Simulation summary

podlesnoite (BaCa₂(CO₃)₂F₂), (100) surface, half a layer of BaF₂ termination above CaO by r2SCAN meta-GGA => surface energy 0.76 J/m2
half-Heusler YNiBi, (100) surface, half a layer of Ni termination above YBi by r2SCAN meta-GGA => surface energy 1.19 J/m2
cubic manganese gallium selenide (Mn₅GaSe₈) in F4̄3m, (110) surface, MnSe (out of MnSe₂) termination above Se (out of MnSe₂) and Mn₃GaSe₄ by r2SCAN meta-GGA => surface energy 0.72 J/m2
Heusler Ni₂NbAl, (110) surface, Ni₂NbAl termination above Ni₂NbAl by r2SCAN meta-GGA => surface energy 2.09 J/m2
orthorhombic barium erbium copper oxide (Ba₂ErCu₄O₈) in Cmmm, (110) surface, CuO termination above O by r2SCAN meta-GGA => surface energy 1.05 J/m2
orthorhombic strontium magnesium silicide (SrMgSi₂) in Pnma, (410) surface, Si termination above Si and 2 Si by r2SCAN meta-GGA => surface energy 0.76 J/m2
tetragonal lanthanum iridium germanide (LaIr₂Ge₂) in P4/nmm, (100) surface, LaIr₂Ge₂ termination above LaIr₂Ge₂ by r2SCAN meta-GGA => surface energy 1.34 J/m2
orthorhombic rubidium tetrafluoroberyllate in Pnma, (100) surface, Rb termination above F by r2SCAN meta-GGA => surface energy 0.38 J/m2
PtCuSn2 in P-3m1, (10-10) surface, ending in Sn over PtCu by r2SCAN meta-GGA => surface energy 0.96 J/m2
Ba3CrS5 in P63/mcm, (11-22) surface, ending in BaS2 over 2 Ba by r2SCAN meta-GGA => surface energy 0.50 J/m2
wollastonite (calcium metasilicate) in P1̄, (001) surface, O termination above Ca and SiO by r2SCAN meta-GGA => surface energy 0.79 J/m2
orthorhombic NaAuIn₂ intermetallic in Cmcm, (010) surface, Na termination above 2 In by r2SCAN meta-GGA => surface energy 0.51 J/m2